DFT results

- AlZnAsS [R3m], C at the As position: DD-RSH-CAM (0/-) defect level above the top of the valence band 0.08 eV, (0/-) defect level below the bottom of the conduction band 2.57 eV
- Sr6CaHfB6O18 [R-3], Al at the Hf position: DFT-HSE06 (remark: further charges may be stable) (0/-) defect level above the top of the valence band 0.76 eV, (0/-) defect level below the bottom of the conduction band 5.71 eV
- AlZnPSe [R3m], H at an interstitial site: r²SCAN with HSE06 band edges (+/-) defect level above the top of the valence band 1.47 eV, (+/-) defect level below the bottom of the conduction band 1.44 eV
- AgLaOS [P4/nmm], vacancy on the La sublattice: DFT-HSE06 (remark: The perfect crystal gains by a distortion that a defect or a carrier set off in another calculation, so it is probably unstable at 0 K, and these numbers are for the undistorted form) (0/-) defect level above the top of the valence band 0.02 eV, (0/-) defect level below the bottom of the conduction band 2.35 eV, (-/2-) defect level above the top of the valence band 0.08 eV, (-/2-) defect level below the bottom of the conduction band 2.29 eV, (2-/3-) defect level above the top of the valence band 0.19 eV, (2-/3-) defect level below the bottom of the conduction band 2.19 eV
- GeSb2Te4 [R3m], interstitial H: DD-RSH-CAM (remark: further charges may be stable) (+/-) defect level above the top of the valence band 0.07 eV, (+/-) defect level below the bottom of the conduction band 0.26 eV
- Cs3Bi2Br9 [P-3m1], Pb on Bi's site: DFT-HSE06 (+/0) defect level above the top of the valence band 0.47 eV, (+/0) defect level below the bottom of the conduction band 2.67 eV, (0/-) defect level above the top of the valence band 0.84 eV, (0/-) defect level below the bottom of the conduction band 2.29 eV
- ZnCdS2 [Pmc21], H at an interstitial site: DFT-HSE06 (+/-) defect level above the top of the valence band 2.12 eV, (+/-) defect level below the bottom of the conduction band 0.50 eV
- AgBaP3O9 [P212121], Tb at the Ag position: DFT-HSE06 (remark: further charges may be stable; 4f levels left out) (2+/+) defect level above the top of the valence band 4.48 eV, (2+/+) defect level below the bottom of the conduction band 0.65 eV
- SnAg2SeS2 [Cmc21], Sb at the Sn position: DD-RSH-CAM (remark: further charges may be stable) (+/-) defect level above the top of the valence band 0.82 eV, (+/-) defect level below the bottom of the conduction band 0.53 eV
- Bi2Se2S [Pnma], F at the S position: r²SCAN+rVV10 with HSE06 band edges (+/-) defect level above the top of the valence band 1.41 eV, (+/-) defect level below the bottom of the conduction band 0.12 eV
- SnBe2GeAs4 [I-4], Al at the Be position, 2c site (0, 0.5, 0.25): DFT-HSE06 (+/0) defect level above the top of the valence band 1.28 eV, (+/0) defect level below the bottom of the conduction band 0.03 eV
- CaCN2 [R-3m], vacancy on the N sublattice: r²SCAN with HSE06 band edges (+/0) defect level above the top of the valence band 3.68 eV, (+/0) defect level below the bottom of the conduction band 1.13 eV, (0/-) defect level above the top of the valence band 4.29 eV, (0/-) defect level below the bottom of the conduction band 0.53 eV